With GGA-PBEsol, we obtain for Ag2BiAsSe4 (space group Imma) (at 1 GPa) a cell volume per atom of 22.0 Å3/atom.
Calculations on PbCdSn2Se4 (space group P-1) with PET-MAD-S 1.6 (machine-learned potential) yield a cell volume per atom of 26.8 Å3/atom.
With GGA-PBEsol, we obtain for Ga4NAs2P (space group R3m) a ΔEf of -0.19 eV/atom.
With TM, we obtain for Zr4Ir2Co (space group R-3m) a density of states within about 0.2 eV of the Fermi energy of 0.611 states/eV per atom, a spin polarization around the Fermi energy of 25.45 % and a largest on-site spin moment of 1.226 μ_B.